Computed values

We ran r2SCAN on a dilute Ga impurity in τ4-Al3FeSi2 [Pbcn] (remark: it replaces Si) and found that its ΔH_soln (at solute saturation) is 0.16 eV and its change in volume on solute incorporation is 2.9 Å³ per solute atom.